Simulation summary

Within r2SCAN+U, K2NiF4-type Sr₂FeO₄ is found to have a d(log moment)/d(log volume) of 0.22 and an inverse volume compressibility of 126 GPa.